Computed values

r²SCAN gives Ti6IrZn (space group Pm-3) a Ti-site μ_spin magnitude (incl. SOC) of 0.44 μB and a spin contribution to the total magnetic moment with SOC of 3.60 μB per formula unit.
r²SCAN predicts that HgCr4Se8 (mercury chromium selenide) (space group F-43m) has a Cr-site μ_spin magnitude (incl. SOC) of 2.83 μB, a Se-site μ_spin magnitude (incl. SOC) of 0.21 μB and a spin contribution to the total magnetic moment with SOC of 10.22 μB per formula unit.
r2SCAN+U+rVV10 predicts that V3TeI4Br3 (space group P1) has a Te-site μ_spin magnitude (incl. SOC) of 0.17 μB and a spin contribution to the total magnetic moment with SOC of 6.04 μB per formula unit.
r²SCAN gives NbCoRhPt (space group Pmmm) a Co-site μ_spin magnitude (incl. SOC) of 1.64 μB.
r2SCAN+U gives Tl3UI7 (thallium uranium iodide) (space group P1) a U-site μ_spin magnitude (incl. SOC) of 1.97 μB and a spin contribution to the total magnetic moment with SOC of 1.92 μB per formula unit.
r2SCAN+rVV10 predicts that NpPdBi intermetallic (space group F-43m) has a Np-site μ_spin magnitude (incl. SOC) of 3.56 μB.
r²SCAN gives SrNiAu11 intermetallic (space group C2/m) a Ni-site μ_spin magnitude (incl. SOC) of 0.49 μB.
r²SCAN predicts that Ti2VSn intermetallic (space group P4/mmm) has a Ti-site μ_spin magnitude (incl. SOC) of 0.53 μB and a V-site μ_spin magnitude (incl. SOC) of 1.43 μB.
r²SCAN gives WNiRh6 intermetallic (space group C2/m) a Ni-site μ_spin magnitude (incl. SOC) of 0.48 μB and a spin contribution to the total magnetic moment with SOC of 0.53 μB per formula unit.
r²SCAN predicts that EuPb2SbO6 (space group R-3) has a Eu-site μ_spin magnitude (incl. SOC) of 5.92 μB and a spin contribution to the total magnetic moment with SOC of 5.98 μB per formula unit.
r2SCAN+rVV10 predicts that MgPaBr6 (magnesium protactinium bromide) (space group C2/m) has a Pa-site μ_spin magnitude (incl. SOC) of 0.89 μB and a spin contribution to the total magnetic moment with SOC of 0.93 μB per formula unit.
r2SCAN+U predicts that CsRa2Co2F9 (space group R3m) has a Co-site μ_spin magnitude (incl. SOC) of 2.60 μB.
r2SCAN+U+rVV10 predicts that EuMnI4 (europium manganese iodide) (space group P2/m) has a Eu-site μ_spin magnitude (incl. SOC) of 6.89 μB and a Mn-site μ_spin magnitude (incl. SOC) of 4.65 μB.
r²SCAN predicts that Hf5FeCo4 intermetallic (space group P4/mmm) has a Hf-site μ_spin magnitude (incl. SOC) of 0.22 μB, a Fe-site μ_spin magnitude (incl. SOC) of 1.32 μB, a Co-site μ_spin magnitude (incl. SOC) of 1.39 μB and a spin contribution to the total magnetic moment with SOC of 4.20 μB per formula unit.
r²SCAN gives AcON (space group C2/m) a N-site μ_spin magnitude (incl. SOC) of 0.26 μB.
r²SCAN predicts that Ra2LuRuO6 (radium lutetium ruthenium oxide) (space group Fm-3m) has a Ru-site μ_spin magnitude (incl. SOC) of 1.55 μB.
r2SCAN+U+rVV10 predicts that CsWOBr4 (space group C2) has a W-site μ_spin magnitude (incl. SOC) of 0.34 μB.
r2SCAN+rVV10 predicts that K2YPuS4 (potassium yttrium plutonium sulfide) (space group P2/m) has a Pu-site μ_spin magnitude (incl. SOC) of 4.54 μB and a spin contribution to the total magnetic moment with SOC of 4.85 μB per formula unit.
r²SCAN predicts that Fe3Pt2 (space group Fdd2) has a Fe-site μ_spin magnitude (incl. SOC) of 3.18 μB, a Pt-site μ_spin magnitude (incl. SOC) of 0.43 μB and a spin contribution to the total magnetic moment with SOC of 10.06 μB per formula unit.
r²SCAN gives FrCr3S5 (francium chromium sulfide) (space group C2/m) a Cr-site μ_spin magnitude (incl. SOC) of 2.74 μB and a spin contribution to the total magnetic moment with SOC of 3.00 μB per formula unit.
r²SCAN gives GdPdSn (space group Pnma) a Gd-site μ_spin magnitude (incl. SOC) of 7.09 μB.
r2SCAN+rVV10 gives Rb3TlPu2Te6 (rubidium thallium plutonium telluride) (space group C2/m) a Pu-site μ_spin magnitude (incl. SOC) of 4.39 μB.
r²SCAN predicts that CoNiPt4 intermetallic (space group P4/mmm) has a Co-site μ_spin magnitude (incl. SOC) of 2.24 μB, a Ni-site μ_spin magnitude (incl. SOC) of 1.05 μB, a Pt-site μ_spin magnitude (incl. SOC) of 0.33 μB and a spin contribution to the total magnetic moment with SOC of 4.37 μB per formula unit.
r²SCAN gives IrAgBr2F4 (space group P-1) an Ir-site μ_spin magnitude (incl. SOC) of 0.58 μB.